compound; space group; functional; result
Cr3Co6InGa2; Immm; r2SCAN meta-GGA; "D_calc 8.835 g cm⁻³; mean NN distance 2.443 Å; lattice parameter along the a axis 4.064 Å; lattice constant b 5.791 Å; lattice parameter c 12.20 Å; average distance d_avg from In to the 8 nearest atoms 2.561 Å"
CaPd2Ga3; P6/mmm; DFT (PBEsol); "D_calc 7.343 g cm⁻³; mean NN distance 2.688 Å; lattice parameter along the a axis 5.363 Å; lattice parameter c 4.195 Å; average Pd-site bond length (6 nearest neighbors) 2.607 Å"